Simulation summary

Task: estimate the rev-vdW-DF2 result for a sheet of alpha-GeSe [Pnma] (2 layers) (remark: doubtful).
Answer: energy of cleavage 0.47 J/m2